{"compound": "thorium iridium telluride (Th₃IrTe₂)", "space_group": "C2/m, no. 12", "method": "r²SCAN+rVV10", "B_0 [GPa]": 71}
{"compound": "Hg₂GeSe₄", "space_group": "I4̄, no. 82", "method": "r²SCAN+rVV10", "B_0 [GPa]": 39}
{"compound": "ZnGeAsP", "space_group": "I212121", "method": "r²SCAN+rVV10", "B_0 [GPa]": 80}
{"compound": "LaSb3S6", "space_group": "P21/m", "method": "r²SCAN+rVV10", "B_0 [GPa]": 33}
{"compound": "Mg6HgMnO8", "space_group": "P4/mmm", "method": "r²SCAN+U", "B_0 [GPa]": 158}
{"compound": "monoclinic Dy₂O₃", "method": "DFT (r2SCAN)", "B_0 [GPa]": 161, "experiment": "Dy2O3 (Ia-3): bulk modulus = 150 GPa (293 K)"}
{"compound": "intermetallic RhHgTl₃", "space_group": "C2/m, no. 12", "method": "r²SCAN+rVV10", "B_0 [GPa]": 54}
{"compound": "Ba6Rh2Ag", "space_group": "C2/m", "method": "r²SCAN+rVV10", "B_0 [GPa]": 13}
{"compound": "orthorhombic RuTe₂", "method": "DFT (r2SCAN)", "B_0 [GPa]": 115}
{"compound": "Bi₆O₈S", "space_group": "R3̄, no. 148", "method": "DFT (r2SCAN)", "B_0 [GPa]": 18}
{"compound": "manganese nickel arsenide (MnNi₅As)", "space_group": "P4/mmm, no. 123", "method": "DFT (r2SCAN)", "B_0 [GPa]": 172}
{"compound": "cadmium arsenide (CdAs₂)", "space_group": "I4₁22, no. 98", "method": "r²SCAN+D4", "B_0 [GPa]": 47}